crystal & symmetry & method & calculated electronic band gap E$_{g}$ with SOC included [eV] \\
\hline
tetragonal V$_{3}$Nb$_{2}$Ag$_{15}$S$_{20}$ & P-42m, no. 111 & HSE & 1.75 \\
tetragonal GaPd$_{6}$Hf & P4/mmm, no. 123 & r²SCAN & 0.00 \\
CrHf3Se8 & R-3m & r2SCAN+rVV10 & 0.00 \\
cubic Co$_{6}$Hf$_{3}$Si$_{2}$ & Im-3m, no. 229 & r²SCAN & 0.00 \\
orthorhombic Sn$_{3}$CaSr$_{6}$N$_{2}$ & Cmmm, no. 65 & HSE & 0.00 \\
orthorhombic Al$_{3}$Cu$_{2}$CoZrHf$_{2}$ & Amm2, no. 38 & r²SCAN & 0.00 \\
orthorhombic Pu$_{2}$Cs$_{2}$Cl$_{7}$ & Cmmm, no. 65 & r2SCAN+U & 0.00 \\
orthorhombic Ag$_{2}$LiNaCl$_{4}$ & Pmn2$_{1}$, no. 31 & HSE & 2.80 \\